Calculated properties

At the r2SCAN+rVV10 level, I-42d ZnGeP2(100) on F-43m GaP(100), fit 2 shows a separation work of 2.54 J m-2, a shortest interatomic distance across the interface of 2.34 Å and an interface dipole barrier of -0.230 eV.
At the r2SCAN level, monoclinic Ta₃HfN₆ (space group P2₁/m, no. 11) shows a formation enthalpy of -1.38 eV atom⁻¹.
According to r2SCAN+rVV10, orthorhombic Cr₃C₂ (100) on an orthorhombic SrHfO₃ (010) substrate has a shortest interatomic distance across the interface of 1.93 Å and an interface dipole barrier of 1.33 eV.
According to r2SCAN+rVV10, rhombohedral Al₂O₃ (01-12) on a rock-salt TbN (100) substrate has a separation work of 3.04 J m-2, a shortest interatomic distance across the interface of 2.05 Å and an interface dipole barrier of 1.32 eV.
At the r2SCAN+rVV10 with HSE06 band edges level, I41/a CaMoO4(001) on P42/nmc ZrO2(001) shows a VBO (CaMoO₄ − ZrO₂) of -0.331 eV and a CBO (CaMoO₄ − ZrO₂) of -1.20 eV.
According to r2SCAN, the 4H-SiC–Y₀.₆Al₀.₄O₁.₀₉N₀.₂₇ interface (remark: a learned potential made the glass) has an insulator density of 4.26 g/cm³ and an ε_∞ of the gate dielectric of 3.77.
According to r2SCAN+rVV10, orthorhombic CaCl₂ (010) on a cubic GaAs (100) substrate has a separation work of 0.366 J m-2, a shortest interatomic distance across the interface of 2.55 Å and an interface dipole barrier of 0.555 eV.
According to r2SCAN+rVV10, Fm-3m Ir(111) on I4/mcm Co2B(101), fit 2 has a separation work of 5.16 J m-2, a shortest interatomic distance across the interface of 2.11 Å and a junction contact potential of 1.03 eV.